| compound | space group | case | method | remark | work function [eV] |
|---|---|---|---|---|---|
| Ru$_2$RhAl$_3$ | P-3m1 | (10-10)-oriented surface, d$_{slab}$ = 14.6 Å | PBEsol | - | 4.54 |
| Au$_6$Ag$_5$Sn | - | (010) film, t$_{film}$ ≈ 9 Å, surface ∥ parent {11-20}_hex, Cu replacing the outermost Ag | PBEsol | - | 4.77 |
| NbTi2C3 | P-3m1 | (11-20) surface, 9.2 Å film | LDA | - | 3.86 |
| SrCu2As2 | - | (100) film, about 11 Å thick (on the ordered crystal's own axes), with Pd for the outermost Cu | HSE06 | - | 4.24 |
| LiCo$_6$Ge$_6$ | P6/mmm | (10-11)-oriented surface, d$_{slab}$ = 3.7 Å | SOGGA | - | 4.62 |
| MgSc5Ir4 | P4/mmm | (110) surface, 8.9 Å film | HSEsol | - | 4.03 |
| MnPd$_{10}$ | C2/m | (001)-oriented surface, d$_{slab}$ = 11.8 Å | PBEsol | - | 4.88 |
| Sc2Au2Zn3 | - | (100) film, about 9 Å thick (on the ordered crystal's own axes), with Pt for the outermost Au | PBEsol | - | 3.63 |
| ZnInF$_6$ | R-3 | (11-20)-oriented surface, d$_{slab}$ = 13.2 Å | r2SCAN+rVV10+SOC | - | 10.27 |
| Au$_4$Ag$_3$Sn$_2$ | C2/m | (100)-oriented surface, d$_{slab}$ = 8.7 Å | HSE06 | doubtful | 4.34 |
| NbSn$_2$S$_6$ | - | neutral vacancy on the Sn sublattice in a sheet, 36-atom supercell | PBEsol | - | 6.46 |
| MgZr2Rh | P4mm | (110) surface, 4.6 Å film | WC | - | 3.29 |
| Nb$_4$VSn$_2$ | R-3m | (10-11)-oriented surface, d$_{slab}$ = 8.0 Å | r2SCAN | - | 3.82 |
| Mg3Sc4Rh | P4/mmm | (110) surface, 9.2 Å film | PBEsol | - | 3.57 |
| Sc4FeGa | - | (010) film, about 12 Å thick (on the ordered crystal's own axes), with Mg for the outermost Sc | MS-PBEl | - | 3.51 |
| Sc3Ru2IrAl3 | P-62m | (10-10) surface, 17.6 Å film | rev-vdW-DF2 | - | 3.55 |
| Ag$_3$CuAl$_2$ | - | (110) film, ~9 Å thick, indexed on the ordered crystal's axes, outermost Ag replaced by Au | PBEsol | - | 4.56 |
| PtPdNi$_2$ | R3m | (11-20)-oriented surface, d$_{slab}$ = 6.7 Å | HSE06 | - | 4.50 |
| ZrMnGe | - | (001) film, about 14 Å thick (on the ordered crystal's own axes) | r2SCAN | doubtful | 3.16 |
| CoGaGe | - | (110) film, about 10 Å thick (on the ordered crystal's own axes), with Ni for the outermost Co | HSE06 | - | 4.74 |
| Sc2IrCo | Fm-3m | (110) surface, 11.1 Å film | HISS | doubtful | 3.86 |
| VCo$_3$ | - | (0001) film, roughly 14 Å in thickness, outermost Co sites occupied by Ru | r2SCAN | - | 5.29 |
| PtPd$_2$Au | C2/m | (11-20)-oriented surface, d$_{slab}$ = 8.3 Å | HSE06 | - | 5.05 |
| BaRuIrGe$_2$ | I-4m2 | (100)-oriented surface, d$_{slab}$ = 12.8 Å | TASK | - | 3.33 |